| Compound | Space group | Theory | Result |
|---|---|---|---|
| tetragonal LaZn2P2 | I4/mmm, #139 | PET-OMat-S (machine-learned potential) | atomic volume 18.9 A^3/atom |
| rhombohedral YCuOS | R-3m, #166 | PBEsol | bulk elastic modulus 125 GPa |